Calculated properties

PtCs2ClF5 [I4mm]
functional: GGA-PBEsol
remark: doubtful: the cell and its end members may not have kept one structure
alloy formation enthalpy from the Fm-3m parent compounds Cs2PtF6 and Cs2PtCl6: 17.01 meV/atom

PtCs2Cl3F3 [Fmm2]
functional: r2SCAN meta-GGA
remark: doubtful: the cell and its end members may not have kept one structure
alloy formation enthalpy from the Fm-3m parent compounds Cs2PtF6 and Cs2PtCl6: 33.09 meV/atom